| crystal | space group | system | theory | remark | result |
|---|---|---|---|---|---|
| melilite-type Ba$_{2}$ZnGe$_{2}$O$_{7}$ | - | oxygen monovacancy (VO), at (0.36, 0.86, 0.73), Wyckoff 4e, for the growth condition that minimizes the defect's E$_{f}$ | r2SCAN with HSE06 band edges | further charges may be stable; From another starting structure this defect rearranged the whole cell, so a lower form exists, its energies are upper limits, and its levels may be wrong | formation energy (charge +1, Fermi level at VBM) -1.42 eV; formation energy (charge 0, Fermi level at VBM) 0.47 eV |
| rhombohedral barium titanium oxide | - | hydrogen interstitial ($\mathrm{H_{i}}$) | HSE06 | further charges may be stable | PL FWHM (300 K, hole capture, initial charge 0) 0.61 eV |
| intermetallic Y$_{8}$CoIn$_{3}$ | P6$_{3}$mc | (10$\bar{1}$0) surface plane, terminated by 2 Y, with Y beneath | r2SCAN | - | surface energy per unit area 1.17 J m-2 |
| monoclinic ZrO2 | P21/c | Ge on Zr's site next to Mg on Zr's site | HSE06 | the host may rearrange around Ge_Zr–Mg_Zr(0) | M$_{tot}$ (q = 0) 0 μB |
| kusachiite (bismuth cuprate) | - | - | r2SCAN | - | formation energy from the elements -1.16 eV/atom |
| alpha-zinc pyrovanadate | C2/c | neutral vanadium monovacancy ($\mathrm{v_{V}}$), V-rich conditions | r2SCAN | - | E$_{f}$ (unrelaxed) 16.85 eV; change in total magnetic moment 1 μB |
| AgIn$_{5}$Te$_{8}$ (silver indium telluride) | P$\bar{4}$2m | (103) surface plane, terminated by half a plane of AgIn, with 2 Te beneath, from the bulk band edges | r2SCAN+rVV10 | - | ionization potential (IP) 5.17 eV |
| ZnAl2Se4 | I-4 | (001) surface, ending in half a plane of Al over 2 Se, from the bulk band edges | r2SCAN | - | conduction band minimum below the vacuum level 4.60 eV |
| barium metaniobate | Pbam | niobium monovacancy (VNb) | r2SCAN with HSE06 band edges | - | number of unpaired electrons per defect of charge +3 2; number of unpaired electrons per defect of charge +2 1; number of unpaired electrons per defect of charge +1 0.00; number of unpaired electrons per defect of charge 0 1; number of unpaired electrons per defect of charge -5 0.00 |
| Cu2Al2Te3Se | C2 | (110) surface, ending in Te over Al, from the bulk band edges | r2SCAN+rVV10 | - | conduction band minimum below the vacuum level 3.76 eV |
| silicon hexaboride | R$\bar{3}$m | (10$\bar{1}$1) surface plane, Si-terminated, with B beneath | r2SCAN | - | tensile surface stress τ averaged over in-plane directions 3.1 N/m |
| BiInTaO$_{6}$ (bismuth indium tantalum oxide) | P4$_{2}$nm | (110) surface plane, O-terminated, with 2 O beneath | r2SCAN | - | surface energy per unit area 0.61 J m-2 |
| Ag$_{2}$Zr(SeO$_{3}$)$_{2}$F$_{2}$ | Cmce | oxygen on the fluorine site (OF), at (0, 0.09, 0.12), Wyckoff 8f, μ$_{i}$ from equilibrium with the crystal's decomposition phases | r2SCAN with HSE06 band edges | further charges may be stable | formation energy (charge -1, Fermi level at VBM) 2.51 eV |
| Si2N2O | Cmc21 | B on Si's site next to interstitial H | HSE06 | B_Si–H_i(-2) is lower with its parts further apart | M$_{tot}$ (q = -2) 0 μB |
| Nb1.25Mo0.75O5 | C2/c | random alloy | r2SCAN | - | mean magnitude of m$_{s}$(Mo) inside atomic spheres 0.45 μB |
| cotunnite hafnium dioxide | Pnma | oxygen monovacancy (VO), Wyckoff 4c, x = 0.48, y = 0.25, z = 0.84, in the chemical potential limit that most favors the defect | r2SCAN with HSE06 band edges | further charges may be stable | defect formation energy at mid-gap -1.83 eV |